Simulation summary

- monoclinic Mo-Ir compound MoIr5(100) surface (C2/m), 12.2 Å film: r2SCAN meta-GGA density of states within about 0.2 eV of the Fermi level 0.944 states/eV per atom
- AgInSn3 (C2/m), (001) surface, 11.6 Å film: HSE06 hybrid DFT density of states within about 0.2 eV of the Fermi level 0.338 states/eV per atom
- tetragonal Nb-W-Mo compound NbW3Mo2(101) surface (P4/mmm), 12.0 Å film: r2SCAN meta-GGA density of states within about 0.2 eV of the Fermi level 0.601 states/eV per atom
- tetragonal Ta-Ru compound TaRu2(001) surface (I41/amd), 12.0 Å film: r2SCAN meta-GGA density of states within about 0.2 eV of the Fermi level 0.861 states/eV per atom